Simulation summary

- amorphous SiO₂ with 4.1 OH/nm², reaction C6H15OSi* + H* → C6H16OSi at a full inhibitor layer of (tert-butyl)(dimethylamino)dimethylsilane (bound by SiMe2(tBu)(NMe2) + H* → SiC6H15* + C2H7N; 2.1 per nm²), 1.45 nm² cell: rev-vdW-DF2//r2SCAN+rVV10 (remark: r2SCAN+rVV10 missed its lab check on layers' densities and losses; one patch of a glass that a learned potential made; the products lie above the transition state; the slab has a lower form) barrier height 1.25 eV